DFT results

PET-MAD-S 1.6+D3(BJ) (machine-learned potential) gives B4N3P (R-3m) (remark: without LO-TO splitting) a highest Γ-point phonon frequency of 1251 1/cm. DFT-PBEsol predicts that a neutral vacant nitrogen site in molybdenum mononitride (P6_3/mmc) (32-atom simulation cell) has a mean radial shift ⟨Δr⟩ of the defect's first neighbours (negative if inward) of 0.000 angstrom and a greatest distance moved by any host atom of 0.058 angstrom.